Relaxed structures from a DFT study of Tl on Si's site at the Lomer edge dislocation in Si (Fd-3m)

They can include metastable forms and reference structures, such as a clean host or a free molecule. Learned potentials proposed many of the starting structures, and made any amorphous part.

The defect in the dipole's cell (Si559Tl, charge -1), relaxed in r2SCAN:
560
Lattice="19.118 -19.3038 -1.9265 19.1181 19.3038 1.9234 0 0 15.3992" pbc="T T T"
Si 19.198 -17.249 -0.001
Si 21.215 -15.867 -0.002
Si 17.387 -15.844 -0.002
Si 15.892 -11.682 -0.002
Si 19.626 -11.744 -0.002
Si 23.469 -11.733 -0.002
Si 12.128 -11.554 -0.003
Si 21.548 -10.35 -0.002
Si 25.449 -10.368 -0.003
Si 10.195 -10.291 -0.001
Si 14.051 -10.291 -0.003
Si 17.782 -10.321 -0.002
Si 8.275 -6.472 -0.001
Si 12.116 -6.471 -0.001
Si 15.828 -6.307 -0.002
Si 19.531 -6.195 -0.001
Si 23.387 -6.194 0.02
Si 31.297 -6.063 0.018
Si 27.356 -6.022 -0.012
Si 10.195 -5.238 -0.001
Si 6.493 -5.022 -0.001
Si 13.898 -5.022 -0.001
Si 17.578 -4.814 -0.003
Si 21.395 -4.809 -0.003
Si 25.258 -4.763 -0.002
Si 33.35 -4.746 0
Si 29.364 -4.597 0
Si 9.003 -1.244 -0.001
Si 11.385 -1.244 0
Si 5.412 -0.765 0
Si 14.975 -0.763 -0.001
Si 1.542 -0.708 0
Si 18.846 -0.707 -0.002
Si 22.721 -0.667 -0.004
Si 35.906 -0.665 -0.003
Si 31.964 -0.545 -0.004
Si 26.609 -0.462 0.106
Si 18.847 -18.593 1.923
Si 17.578 -14.488 1.923
Si 21.395 -14.497 1.923
Si 19.529 -13.11 1.923
Si 23.396 -13.136 1.923
Si 15.825 -12.994 1.923
Si 10.196 -9.01 1.923
Si 14.053 -9.005 1.921
Si 17.782 -8.986 1.924
Si 21.542 -8.971 1.931
Si 25.451 -8.933 1.923
Si 29.313 -8.926 1.923
Si 8.263 -7.746 1.924
Si 12.127 -7.746 1.924
Si 15.896 -7.62 1.922
Si 19.626 -7.565 1.924
Si 23.456 -7.591 1.934
Si 27.377 -7.474 1.914
Si 10.194 -3.992 1.924
Si 6.584 -3.721 1.924
Si 13.806 -3.721 1.924
Si 17.39 -3.458 1.923
Si 21.216 -3.436 1.922
Si 25.162 -3.338 1.912
Si 33.464 -3.341 1.922
Si 29.307 -3.104 1.911
Si 8.506 -2.477 1.924
Si 11.883 -2.478 1.924
Si 4.987 -2.098 1.925
Si 15.402 -2.098 1.923
Si 19.199 -2.052 1.923
Si 23.055 -2.019 1.921
Si 35.569 -2.02 1.922
Si 27.038 -1.864 1.949
Si 31.566 -1.895 1.921
Si 7.939 1.896 1.924
Si 12.448 1.895 1.924
Si 3.938 2.022 1.925
Si 16.45 2.022 1.924
Si 20.308 2.056 1.922
Si 24.079 2.122 1.937
Si 34.52 2.099 1.921
Si 27.634 2.525 1.937
Si 30.995 2.476 1.919
Si 10.194 3.111 1.924
Si 6.044 3.343 1.924
Si 14.343 3.342 1.924
Si 18.291 3.437 1.924
Si 22.105 3.48 1.933
Si 25.692 3.734 1.928
Si 32.919 3.719 1.922
Si 29.329 4.019 1.937
Si 8.258 7.484 1.924
Si 12.131 7.483 1.925
Si 16.039 7.567 1.924
Si 19.878 7.566 1.923
Si 23.612 7.626 1.923
Si 27.381 7.748 1.923
Si 10.196 8.928 1.924
Si 14.061 8.93 1.925
Si 17.956 8.958 1.924
Si 21.724 8.987 1.923
Si 25.457 9.011 1.923
Si 23.683 12.995 1.923
Si 16.12 13.133 1.927
Si 19.98 13.109 1.924
Si 18.119 14.498 1.924
Si 21.932 14.488 1.923
Si 19.197 -17.25 3.848
Si 21.214 -15.868 3.847
Si 17.385 -15.846 3.847
Si 15.893 -11.682 3.849
Si 23.47 -11.734 3.848
Si 12.138 -11.539 3.849
Si 25.45 -10.368 3.847
Si 10.197 -10.288 3.849
Si 14.06 -10.281 3.849
Si 17.782 -10.322 3.849
Si 8.274 -6.471 3.849
Si 12.116 -6.471 3.849
Si 15.828 -6.308 3.849
Si 19.531 -6.196 3.848
Si 23.397 -6.17 3.846
Si 27.349 -6.03 3.844
Si 31.274 -6.036 3.845
Si 10.195 -5.238 3.849
Si 6.491 -5.022 3.849
Si 13.899 -5.022 3.849
Si 17.58 -4.815 3.848
Si 21.395 -4.807 3.847
Si 25.286 -4.734 3.841
Si 33.336 -4.739 3.847
Si 29.312 -4.565 3.84
Si 9.004 -1.244 3.849
Si 11.386 -1.245 3.849
Si 5.411 -0.765 3.849
Si 14.978 -0.764 3.848
Si 1.539 -0.709 3.849
Si 18.851 -0.709 3.848
Si 22.723 -0.667 3.847
Si 35.901 -0.666 3.847
Si 31.956 -0.543 3.845
Si 7.546 0.545 3.849
Si 12.843 0.545 3.849
Si 3.603 0.668 3.849
Si 16.786 0.668 3.848
Si 20.66 0.712 3.847
Si 34.091 0.766 3.846
Si 30.496 1.247 3.847
Si 28.113 1.253 3.845
Si 10.194 4.572 3.849
Si 6.17 4.741 3.849
Si 14.218 4.74 3.849
Si 18.112 4.808 3.849
Si 33.015 5.023 3.846
Si 8.232 6.036 3.849
Si 12.156 6.035 3.849
Si 16.111 6.166 3.85
Si 27.393 6.477 3.85
Si 17.957 10.348 3.85
Si 21.724 10.323 3.848
Si 25.458 10.296 3.847
Si 19.88 11.743 3.849
Si 23.614 11.683 3.848
Si 22.118 15.845 3.848
Si 18.292 15.869 3.849
Si 20.309 17.251 3.848
Si 19.623 -11.748 3.852
Si 21.544 -10.357 3.853
Si 26.66 -0.544 3.868
Si 24.525 0.774 3.85
Si 21.919 4.831 3.855
Si 25.605 5.033 3.851
Si 29.325 5.259 3.858
Si 19.97 6.204 3.852
Si 23.678 6.319 3.851
Si 31.244 6.487 3.853
Si 14.067 10.356 3.857
Si 16.041 11.731 3.851
Si 12.147 11.801 3.859
Si 18.847 -18.593 5.773
Si 17.574 -14.492 5.773
Si 21.394 -14.498 5.772
Si 19.524 -13.117 5.773
Si 23.396 -13.137 5.772
Si 15.824 -12.995 5.774
Si 10.196 -9.009 5.775
Si 14.054 -9.004 5.777
Si 17.783 -8.985 5.774
Si 21.551 -8.959 5.772
Si 25.45 -8.932 5.772
Si 29.311 -8.924 5.772
Si 8.263 -7.745 5.775
Si 12.127 -7.745 5.774
Si 15.897 -7.619 5.775
Si 19.627 -7.564 5.773
Si 23.468 -7.569 5.772
Si 27.375 -7.477 5.772
Si 10.195 -3.992 5.774
Si 6.584 -3.721 5.774
Si 13.807 -3.721 5.774
Si 17.392 -3.458 5.773
Si 21.219 -3.437 5.773
Si 25.167 -3.34 5.772
Si 33.46 -3.341 5.772
Si 29.311 -3.111 5.772
Si 8.506 -2.477 5.774
Si 11.884 -2.478 5.774
Si 4.986 -2.098 5.774
Si 15.403 -2.098 5.773
Si 19.201 -2.052 5.773
Si 23.058 -2.019 5.773
Si 35.567 -2.02 5.772
Si 27.06 -1.886 5.772
Si 31.565 -1.892 5.772
Si 7.939 1.895 5.774
Si 12.449 1.894 5.774
Si 3.938 2.021 5.774
Si 16.451 2.021 5.773
Si 20.31 2.055 5.773
Si 24.101 2.105 5.773
Si 34.517 2.098 5.771
Si 27.625 2.486 5.771
Si 30.999 2.477 5.772
Si 10.194 3.11 5.774
Si 6.044 3.342 5.773
Si 14.344 3.341 5.774
Si 18.293 3.436 5.773
Si 22.115 3.468 5.773
Si 25.7 3.727 5.772
Si 32.92 3.722 5.772
Si 29.316 3.999 5.772
Si 8.258 7.483 5.775
Si 12.13 7.483 5.775
Si 16.04 7.565 5.777
Si 19.874 7.571 5.774
Si 23.611 7.632 5.773
Si 27.381 7.753 5.773
Si 10.193 8.928 5.774
Si 14.063 8.926 5.779
Si 17.953 8.96 5.775
Si 21.721 8.99 5.773
Si 25.457 9.015 5.773
Si 23.681 12.995 5.773
Si 16.11 13.137 5.774
Si 19.976 13.111 5.774
Si 18.112 14.499 5.773
Si 21.928 14.488 5.773
Si 19.198 -17.249 7.698
Si 21.215 -15.868 7.697
Si 17.386 -15.845 7.698
Si 15.891 -11.683 7.699
Si 19.622 -11.749 7.694
Si 23.469 -11.734 7.696
Si 12.128 -11.555 7.7
Si 21.543 -10.357 7.691
Si 25.45 -10.368 7.697
Si 10.195 -10.291 7.699
Si 14.051 -10.292 7.699
Si 17.78 -10.323 7.698
Si 8.274 -6.471 7.7
Si 12.116 -6.471 7.699
Si 15.829 -6.307 7.699
Si 19.532 -6.196 7.698
Si 23.397 -6.17 7.698
Si 27.35 -6.03 7.701
Si 31.274 -6.036 7.699
Si 10.195 -5.237 7.699
Si 6.491 -5.022 7.699
Si 13.899 -5.022 7.699
Si 17.581 -4.814 7.699
Si 21.396 -4.807 7.699
Si 25.286 -4.734 7.703
Si 33.336 -4.739 7.698
Si 29.312 -4.565 7.705
Si 9.004 -1.244 7.698
Si 11.386 -1.245 7.699
Si 5.411 -0.765 7.699
Si 14.978 -0.764 7.698
Si 1.539 -0.709 7.699
Si 18.851 -0.709 7.699
Si 22.723 -0.667 7.699
Si 35.901 -0.666 7.696
Si 26.661 -0.544 7.677
Si 31.956 -0.543 7.699
Si 7.546 0.545 7.699
Si 12.843 0.545 7.699
Si 3.603 0.668 7.699
Si 16.786 0.668 7.698
Si 20.66 0.712 7.698
Si 24.525 0.774 7.696
Si 34.092 0.766 7.697
Si 30.496 1.247 7.698
Si 28.113 1.254 7.698
Si 10.194 4.571 7.699
Si 6.17 4.739 7.699
Si 14.218 4.739 7.699
Si 18.114 4.805 7.698
Si 21.92 4.83 7.692
Si 25.605 5.032 7.694
Si 33.014 5.022 7.697
Si 29.325 5.258 7.686
Si 8.232 6.034 7.699
Si 12.156 6.034 7.699
Si 16.114 6.161 7.699
Si 19.971 6.203 7.695
Si 23.678 6.318 7.694
Si 27.393 6.476 7.695
Si 31.244 6.487 7.69
Si 17.954 10.35 7.7
Si 21.723 10.324 7.699
Si 25.457 10.297 7.699
Si 14.058 10.369 7.699
Si 16.037 11.736 7.699
Si 19.878 11.744 7.699
Si 23.613 11.683 7.698
Si 12.131 11.823 7.699
Si 22.117 15.845 7.698
Si 18.29 15.869 7.698
Si 20.308 17.251 7.698
Si 18.849 -18.593 9.622
Si 17.576 -14.489 9.623
Si 21.394 -14.497 9.622
Si 19.528 -13.111 9.622
Si 23.395 -13.136 9.622
Si 15.821 -12.997 9.624
Si 10.195 -9.011 9.624
Si 14.051 -9.008 9.623
Si 17.782 -8.986 9.622
Si 21.542 -8.971 9.613
Si 25.451 -8.934 9.622
Si 29.313 -8.926 9.621
Si 8.263 -7.747 9.624
Si 12.126 -7.746 9.623
Si 15.894 -7.622 9.623
Si 19.626 -7.565 9.622
Si 23.456 -7.591 9.611
Si 27.377 -7.475 9.63
Si 10.194 -3.992 9.624
Si 6.584 -3.721 9.624
Si 13.806 -3.721 9.623
Si 17.39 -3.457 9.623
Si 21.216 -3.436 9.624
Si 25.162 -3.338 9.632
Si 33.464 -3.341 9.623
Si 29.307 -3.104 9.633
Si 8.506 -2.477 9.623
Si 11.883 -2.478 9.624
Si 4.987 -2.098 9.624
Si 15.402 -2.097 9.623
Si 19.199 -2.052 9.624
Si 23.055 -2.019 9.625
Si 35.569 -2.02 9.622
Si 27.039 -1.864 9.596
Si 31.566 -1.895 9.624
Si 7.939 1.895 9.624
Si 12.448 1.895 9.623
Si 3.938 2.021 9.624
Si 16.45 2.022 9.623
Si 20.309 2.056 9.624
Si 24.08 2.122 9.61
Si 34.519 2.098 9.622
Si 27.634 2.525 9.606
Si 30.995 2.476 9.626
Si 10.194 3.11 9.624
Si 6.044 3.342 9.624
Si 14.343 3.342 9.623
Si 18.292 3.435 9.624
Si 22.106 3.48 9.613
Si 25.692 3.733 9.617
Si 32.918 3.719 9.622
Si 29.329 4.019 9.608
Si 8.258 7.483 9.622
Si 12.131 7.483 9.623
Si 16.041 7.564 9.621
Si 19.879 7.565 9.623
Si 23.612 7.626 9.622
Si 27.381 7.748 9.622
Si 10.194 8.928 9.623
Si 14.063 8.926 9.618
Si 17.956 8.956 9.623
Si 21.724 8.986 9.622
Si 25.457 9.011 9.622
Si 23.681 12.995 9.623
Si 16.11 13.138 9.624
Si 19.975 13.111 9.623
Si 18.111 14.499 9.624
Si 21.928 14.489 9.623
Si 26.609 -0.463 11.439
Si 19.197 -17.249 11.548
Si 21.214 -15.867 11.547
Si 17.385 -15.845 11.548
Si 15.892 -11.682 11.548
Si 19.626 -11.744 11.547
Si 23.469 -11.734 11.547
Si 12.129 -11.553 11.548
Si 21.548 -10.35 11.546
Si 25.449 -10.368 11.547
Si 10.194 -10.292 11.548
Si 14.052 -10.291 11.548
Si 17.782 -10.321 11.548
Si 8.275 -6.472 11.549
Si 12.116 -6.472 11.548
Si 15.827 -6.309 11.547
Si 19.531 -6.195 11.546
Si 23.387 -6.193 11.525
Si 31.297 -6.063 11.526
Si 10.195 -5.238 11.548
Si 6.493 -5.023 11.549
Si 13.898 -5.023 11.548
Si 17.578 -4.815 11.548
Si 21.395 -4.809 11.548
Si 25.258 -4.763 11.546
Si 33.35 -4.746 11.544
Si 29.364 -4.597 11.544
Si 9.003 -1.244 11.548
Si 11.385 -1.244 11.549
Si 5.412 -0.764 11.549
Si 14.975 -0.763 11.548
Si 1.542 -0.708 11.549
Si 18.846 -0.706 11.548
Si 35.905 -0.665 11.546
Si 31.963 -0.545 11.549
Si 7.546 0.545 11.549
Si 12.841 0.545 11.548
Si 3.605 0.668 11.549
Si 16.783 0.669 11.548
Si 20.66 0.709 11.548
Si 24.509 0.794 11.518
Si 34.093 0.765 11.545
Si 30.483 1.236 11.546
Si 28.099 1.278 11.512
Si 10.194 4.572 11.548
Si 6.17 4.741 11.548
Si 14.218 4.74 11.548
Si 18.113 4.807 11.548
Si 21.925 4.821 11.549
Si 25.605 5.026 11.548
Si 33.012 5.019 11.548
Si 29.313 5.24 11.549
Si 8.232 6.036 11.548
Si 12.156 6.035 11.548
Si 16.112 6.165 11.548
Si 19.975 6.198 11.548
Si 23.679 6.314 11.548
Si 27.391 6.472 11.547
Si 31.233 6.475 11.549
Si 17.958 10.346 11.547
Si 21.725 10.321 11.547
Si 25.458 10.294 11.547
Si 14.067 10.356 11.54
Si 16.042 11.731 11.546
Si 19.881 11.742 11.547
Si 23.615 11.682 11.547
Si 12.148 11.801 11.538
Si 22.118 15.845 11.548
Si 18.292 15.87 11.548
Si 20.309 17.252 11.548
Si 27.356 -6.022 11.556
Si 22.722 -0.667 11.55
Si 18.849 -18.593 13.473
Si 17.576 -14.489 13.472
Si 21.394 -14.497 13.472
Si 19.528 -13.111 13.472
Si 23.395 -13.136 13.472
Si 15.822 -12.997 13.472
Si 10.195 -9.011 13.473
Si 14.052 -9.007 13.473
Si 17.784 -8.984 13.473
Si 21.552 -8.959 13.472
Si 25.45 -8.932 13.472
Si 29.315 -8.926 13.472
Si 8.263 -7.747 13.474
Si 12.127 -7.746 13.473
Si 15.896 -7.621 13.473
Si 19.628 -7.562 13.472
Si 23.467 -7.571 13.472
Si 27.378 -7.481 13.472
Si 10.193 -3.993 13.473
Si 6.587 -3.722 13.473
Si 13.8 -3.722 13.473
Si 17.376 -3.458 13.472
Si 21.191 -3.433 13.472
Si 25.05 -3.423 13.472
Si 33.524 -3.351 13.472
Si 29.515 -3.19 13.472
Si 8.507 -2.477 13.473
Si 11.88 -2.478 13.474
Si 4.992 -2.098 13.474
Si 15.393 -2.097 13.473
Si 19.181 -2.054 13.473
Si 23.033 -2.037 13.472
Si 35.602 -2.024 13.471
Tl 27.184 -1.943 13.473
Si 31.649 -1.92 13.472
Si 7.939 1.896 13.474
Si 12.448 1.896 13.473
Si 3.938 2.022 13.474
Si 16.45 2.022 13.473
Si 20.31 2.055 13.473
Si 24.101 2.1 13.473
Si 34.516 2.098 13.471
Si 27.616 2.472 13.471
Si 30.987 2.469 13.472
Si 10.194 3.111 13.473
Si 6.044 3.343 13.473
Si 14.344 3.342 13.474
Si 18.293 3.436 13.473
Si 22.118 3.463 13.473
Si 25.699 3.723 13.472
Si 32.911 3.714 13.472
Si 29.303 3.989 13.472
Si 8.258 7.484 13.473
Si 12.131 7.483 13.473
Si 16.039 7.567 13.473
Si 19.878 7.565 13.473
Si 23.612 7.626 13.472
Si 27.381 7.747 13.472
Si 10.196 8.927 13.473
Si 14.061 8.93 13.473
Si 17.956 8.957 13.473
Si 21.723 8.987 13.472
Si 25.457 9.011 13.472
Si 23.683 12.994 13.472
Si 16.12 13.133 13.47
Si 19.981 13.109 13.472
Si 18.119 14.497 13.473
Si 21.932 14.488 13.473
Si 7.546 0.545 15.399
Si 12.841 0.545 15.399
Si 3.605 0.669 15.399
Si 16.783 0.669 15.398
Si 20.659 0.709 15.397
Si 24.508 0.794 15.428
Si 34.094 0.766 15.397
Si 30.483 1.236 15.398
Si 28.099 1.278 15.43
Si 10.194 4.572 15.398
Si 6.17 4.741 15.398
Si 14.218 4.74 15.399
Si 18.113 4.807 15.398
Si 21.925 4.821 15.397
Si 25.605 5.026 15.397
Si 33.012 5.019 15.395
Si 29.313 5.24 15.395
Si 8.232 6.036 15.398
Si 12.156 6.035 15.398
Si 16.112 6.165 15.399
Si 19.975 6.199 15.398
Si 23.679 6.314 15.397
Si 27.391 6.473 15.398
Si 31.233 6.475 15.394
Si 17.957 10.348 15.398
Si 21.724 10.322 15.397
Si 25.458 10.295 15.397
Si 14.061 10.365 15.398
Si 16.04 11.734 15.398
Si 19.88 11.743 15.398
Si 23.615 11.682 15.397
Si 12.14 11.816 15.398
Si 22.128 15.844 15.398
Si 18.316 15.867 15.398
Si 20.323 17.251 15.398
